crystal & space group & system & method & remark & calculated VBM–CBM gap [eV] & experiment \\
\hline
WPt$_{4}$Cu$_{3}$ & I4/mmm & (100) slab, film thickness 3.9 Å & DFT (r2SCAN) & - & 0.00 & - \\
Sc$_{2}$RhGa$_{3}$ & P6$_{3}$/mmc & (10-10) slab, film thickness 9.1 Å & HSE12s & - & 0.00 & - \\
Mn2B & Fddd & (010) surface, 5.3 Å film & DFT (r2SCAN) & doubtful & 0.00 & bulk Mn2B (phase not stated): band gap = 0 eV (a metal, no gap) \\
CsGaBiH & P3m1 & (11-20) surface, 6.8 Å film & DFT (r2SCAN) & - & 1.35 & - \\